{"compound": "Y₅Hf₃N₈", "space_group": "R-3m", "system": "neutral nitrogen vacancy (V_N) (next to 3 Hf and 3 Y), 32 atoms per supercell", "method": "r2SCAN", "average DOS within approximately ±0.4 eV of the Fermi level [states/eV per atom]": 0.218}
{"compound": "RhCo₈S₈", "space_group": "I4/mmm", "system": "cobalt-site tin (Sn_Co), substitution level 1/16", "method": "r2SCAN", "average DOS within approximately ±0.4 eV of the Fermi level [states/eV per atom]": 0.519}
{"compound": "MgHfNiCu", "space_group": "F-43m", "system": "Cd substituting for Cu, 1 in 8", "method": "mBEEF", "average DOS within approximately ±0.4 eV of the Fermi level [states/eV per atom]": 0.631}
{"compound": "SrRuNiSi2", "space_group": "I-4m2", "system": "Cu substituting for Ni, 1 in 5", "method": "r2SCAN", "average DOS within approximately ±0.4 eV of the Fermi level [states/eV per atom]": 0.430}